Computed values

Within optB86b-vdW, Ca5Mg (P-6m2) is found to have a D(E) averaged from about 0.2 eV below to about 0.2 eV above E_F of 1.252 states/eV per atom.
Hf2TiCN2 (I4/mmm) was studied in DFT (LDA), where its D(E) averaged from about 0.2 eV below to about 0.2 eV above E_F equals 0.275 states/eV per atom.
Hg2MgSTe2 (Cm) was studied in DFT-r2SCAN, where its formation energy from the elements equals -0.52 eV per atom.
Within PET-OMat-S (machine-learned potential), Pb3GeSi6 (R3m) is found to have a formation energy from the elements of 0.36 eV per atom.
CaFeOS (P21) was studied in PET-OMat-S+D3(BJ) (machine-learned potential), where its Voigt–Reuss–Hill shear modulus equals 31.74 GPa, its Young's modulus E in the Hill approximation equals 82.93 GPa, its highest zone-center phonon frequency of the computed cell equals 545.3 cm-1, its Voigt-Reuss-Hill Poisson ratio ν_VRH equals 0.306, its aggregate compressional wave velocity V_P equals 5.850 km/s and its speed of sound (shear waves, polycrystal) equals 3.091 km/s.
When La2Si2O7 (phase not stated) is measured, the refractive index is 1.752 (at 589 nm, least principal value). Within r2SCAN+D3(BJ)-ATM, lanthanum disilicate (C2/m) is found to have a min. optical phonon freq. at Γ (imag. as negative) of 43.20 cm-1, a direction-averaged optical dielectric constant of 3.181 and a n_avg (long-wavelength limit, mean over directions) of 1.784.
Sc3Ru2Ir (P4/mmm) (fixed Sc3Ru2Ni cell) was studied in DFT-r2SCAN, where its basal-plane resistivity due to electron-phonon scattering at 300 K equals 4.751 μΩ cm, its 300 K lattice-scattering resistivity along c equals 4.371 μΩ cm, its electron-phonon coupling constant λ equals 0.173 and its electronic mean free path ℓ at 300 K equals 20.81 nm.
Within DFT-r2SCAN, Ti2NbSi2 (P4/mbm) is found to have an electron-phonon resistivity at 300 K of 19.0 μΩ cm.
InAl2PAs2 (I-4m2) (-1% uniaxial strain along [110]) was studied in GFN1-xTB (tight binding), where its volume equals 23.2 Å3/atom.
Within DFT-PBEsol, Al2BiAsTe4 (P2/m) is found to have a formation energy from the elements of -0.07 eV per atom.
Sc4PAsBi2 (P2/m) (at 0.5 GPa) was studied in DFT-r2SCAN, where its lattice parameter a equals 6.877 angstrom, its b equals 3.967 angstrom, its lattice parameter c equals 7.108 angstrom, its mass density equals 6.365 g/cc, its average nearest-neighbor distance equals 2.774 angstrom and its min. Sc–1NN distance equals 2.699 angstrom.
K2Na2SeTe (P4mm) was studied in PET-MAD-S 1.6 (machine-learned potential), where its min. optical phonon freq. at Γ (imag. as negative) equals 71.64 cm-1.
Sc2SiGeSe6 (R3) was studied in r2SCAN+D3(BJ), where its lattice parameter a equals 6.525 angstrom, its lattice parameter c equals 19.92 angstrom, its mass density equals 4.508 g/cc and its average nearest-neighbor distance equals 2.395 angstrom.
Within r2SCANh, ScAuS2 (P3m1) is found to have a calculated band gap of 2.16 eV.
Within DFT (LDA), Hf3Ni6Zn2Ga (Immm) (remark: doubtful: it includes the strain energy of another functional's geometry) is found to have a formation energy from the elements of -0.53 eV per atom.
CsLiNiF6 (P312) was studied in DFT-PBEsol, where its Voigt–Reuss–Hill shear modulus equals 11.98 GPa, its Young's modulus E in the Hill approximation equals 31.28 GPa, its elastic modulus C11 equals 41.88 GPa, its elastic modulus C12 equals 17.42 GPa and its elastic modulus C13 equals 17.73 GPa.